DFT results

Ra<sub>2</sub>Sn (space group Fm-3m, cubic) was studied in LDA+SOC (remark: doubtful: it includes the strain energy of another functional's geometry), where its enthalpy of formation equals -0.43 eV per atom. Ti<sub>4</sub>CoBi<sub>2</sub> (space group I4/mcm, tetragonal) was studied in DFT (r2SCAN) (remark: doubtful: it includes the strain energy of another functional's geometry), where its enthalpy of formation equals -0.33 eV per atom. Within PET-OMat-S (machine-learned potential), PdNb<sub>2</sub>Se<sub>6</sub> (space group C2/m, monoclinic) (remark: doubtful: it includes the strain energy of another functional's geometry) is found to have an enthalpy of formation of -0.70 eV per atom. Within SOGGA, RbSc<sub>5</sub>Te<sub>7</sub>Se (space group Cm, monoclinic) (remark: doubtful: it includes the strain energy of another functional's geometry) is found to have an enthalpy of formation of -1.25 eV per atom. Ca2Sb2O2Se3 (space group C2/m) was studied in DFT-PBEsol, where its enthalpy of formation equals -1.54 eV per atom. CuCdGaS<sub>3</sub> (space group Cm, monoclinic) was studied in hybrid DFT (HSE06), where its enthalpy of formation equals -0.71 eV per atom. Sc<sub>4</sub>Ta<sub>2</sub>BC<sub>3</sub> (space group P1, triclinic) was studied in hybrid DFT (HSE06), where its enthalpy of formation equals -0.64 eV per atom. ZnBi2O6 (space group P-31m) was studied in r²SCAN+D3(BJ), where its enthalpy of formation equals -0.98 eV per atom.